Simulation summary

When Ti₆CuAl₂ (#189) is calculated with DFT-r2SCAN, the bulk elastic modulus is 128 GPa.